Computed values

Calculations on Zr5In [Cmmm] with r2SCAN (remark: doubtful: the average over energy may be far from the value at the Fermi level itself, and can even change the other way) yield a density of states within about 0.2 eV of the Fermi energy of 1.106 states/eV per atom.

With HSEsol, we obtain for ThCr2Si2-type SmIr2Si2 a density of states within about 0.2 eV of the Fermi energy of 0.439 states/eV per atom, a spin polarization near E_F of 46.29 % and a highest spin magnetic moment among all atomic sites of 5.713 Bohr magnetons.

Calculations on ZnZr2Sn [I4/mmm] (lattice parameters set to MgZr2Sn values) with PBEsol yield a density of states within about 0.2 eV of the Fermi energy of 0.631 states/eV per atom, a Fermi velocity averaged over the Fermi surface of 4.557 10⁵ m/s, a direction-averaged Drude plasma frequency of 4.319 eV, an unscreened plasma energy in the basal plane of 4.790 eV, a c-axis Drude plasma frequency of 3.176 eV and a direction-averaged ρλ of 13.99 10⁻¹⁶ Ω m².

With rev-vdW-DF2, we obtain for TaNb5 [Cmmm] a density of states within about 0.2 eV of the Fermi energy of 1.437 states/eV per atom.

With r2SCAN-L, we obtain for IrCu2 [Immm] a density of states within about 0.2 eV of the Fermi energy of 0.710 states/eV per atom and a Fermi velocity averaged over the Fermi surface of 4.500 10⁵ m/s.

Calculations on AgSbSe [C2/m] (lattice parameters set to AgSbTe values) with SG4 yield a density of states within about 0.2 eV of the Fermi energy of 0.313 states/eV per atom.

Calculations on HfTiMo2N4 [P2/m] with AM05 yield a density of states within about 0.2 eV of the Fermi energy of 0.332 states/eV per atom.

Calculations on Sr2PtPd [Fm-3m] with LDA yield a density of states within about 0.2 eV of the Fermi energy of 0.145 states/eV per atom.

With r2SCAN, we obtain for RuMo2Al [Ama2] a density of states within about 0.2 eV of the Fermi energy of 0.701 states/eV per atom.

With r2SCAN, we obtain for TiAg2In [P4mm] a density of states within about 0.2 eV of the Fermi energy of 0.656 states/eV per atom, a Fermi velocity averaged over the Fermi surface of 3.846 10⁵ m/s, a direction-averaged Drude plasma frequency of 4.354 eV, an unscreened plasma energy in the basal plane of 4.319 eV, a c-axis Drude plasma frequency of 4.423 eV and a direction-averaged ρλ of 12.79 10⁻¹⁶ Ω m².

With WC, we obtain for ZnSc2O [R3m] a density of states within about 0.2 eV of the Fermi energy of 0.794 states/eV per atom and a Fermi velocity averaged over the Fermi surface of 2.314 10⁵ m/s.

Calculations on LaPd2Ga [R-3m] with PBEsol yield a density of states within about 0.2 eV of the Fermi energy of 0.546 states/eV per atom, a Fermi velocity averaged over the Fermi surface of 5.356 10⁵ m/s, a polycrystalline shear modulus in the Voigt-Reuss-Hill approximation of 31.51 GPa, an E_Hill of 85.07 GPa, a single-crystal elastic constant C11 of 159.8 GPa and a single-crystal elastic constant C12 of 79.39 GPa.

Calculations on A15 Ti3Pt (under biaxial strain of -2% in the (111) plane) with MS-B86bl yield a density of states within about 0.2 eV of the Fermi energy of 1.149 states/eV per atom, a ΔE vs. the undeformed cell of 10.72 meV per atom and a mean in-plane stress (negative in compression) of -5.208 GPa.

Calculations on HfZrW2Ge2 [I4mm] (lattice parameters set to HfZrV2Ge2 values) with optB88-vdW yield a density of states within about 0.2 eV of the Fermi energy of 0.420 states/eV per atom.

Calculations on ZrTaNb [I4mm] (lattice parameters set to TiTaNb values) with AM05 yield a density of states within about 0.2 eV of the Fermi energy of 1.465 states/eV per atom and a Fermi velocity averaged over the Fermi surface of 3.801 10⁵ m/s.

Calculations on Ca2O2Cl3 [C2/m] (uniaxial strain ∥ [100]: -3%, transverse dimensions constant) with AM05 yield a density of states within about 0.2 eV of the Fermi energy of 0.649 states/eV per atom.

With r2SCAN+SOC, we obtain for NbZrTa2Si2 [I4mm] a density of states within about 0.2 eV of the Fermi energy of 0.328 states/eV per atom.

Calculations on W5Cu [Cmmm] (lattice parameters set to W5Ag values) with r2SCAN yield a density of states within about 0.2 eV of the Fermi energy of 0.745 states/eV per atom, a direction-averaged Drude plasma frequency of 4.094 eV and a direction-averaged ρλ of 13.40 10⁻¹⁶ Ω m².

Calculations on Sc2RuZn2 [I4/mmm] with LDA (VWN) (remark: doubtful) yield a density of states within about 0.2 eV of the Fermi energy of 0.325 states/eV per atom.

With PBEsol, we obtain for SrAgIn2Ge [I4mm] a density of states within about 0.2 eV of the Fermi energy of 0.244 states/eV per atom, a direction-averaged Drude plasma frequency of 4.294 eV, an unscreened plasma energy in the basal plane of 5.006 eV, a c-axis Drude plasma frequency of 2.279 eV, a direction-averaged ρλ of 24.62 10⁻¹⁶ Ω m² and an in-plane ρλ product of 18.28 10⁻¹⁶ Ω m².

With HSE06, we obtain for La4Ag3Zn [P4/mmm] (pressurized to 2 GPa) a density of states within about 0.2 eV of the Fermi energy of 0.833 states/eV per atom.

With r2SCAN+rVV10, we obtain for hexagonal close-packed Ti a density of states within about 0.2 eV of the Fermi energy of 0.920 states/eV per atom and a Fermi velocity averaged over the Fermi surface of 3.147 10⁵ m/s.

With WC+SOC, we obtain for AlB3P2As2 [P3m1] a density of states within about 0.2 eV of the Fermi energy of 0.151 states/eV per atom.

With r2SCAN+D3(BJ)-ATM, we obtain for L11 PdPt a density of states within about 0.2 eV of the Fermi energy of 1.787 states/eV per atom, a Fermi velocity averaged over the Fermi surface of 3.549 10⁵ m/s, a direction-averaged Drude plasma frequency of 7.713 eV, an unscreened plasma energy in the basal plane of 7.970 eV, a c-axis Drude plasma frequency of 7.172 eV and a direction-averaged ρλ of 4.482 10⁻¹⁶ Ω m².